Crystal, Symmetry, Method, Calculated VBM–CBM gap [eV]
Ta3TiMn8In4, Pm-3m, PBEsol, 0.00